When the carbon-hydrogen pair (C_O–Hᵢ) in bixbyite In₂O₃ (charge -1, C1 symmetry, local vibrational mode: the highest of 4, mainly a stretch of C-H) is calculated with DFT (r2SCAN), the change in harmonic wavenumber upon deuteration at the defect's H site is -811.9 cm⁻¹, the harmonic isotopic frequency ratio ω_H/ωD (D substituted for the H atom of the defect) is 1.364 and the Δω_harm (¹²C→¹³C at defect C) is -8.6 cm⁻¹.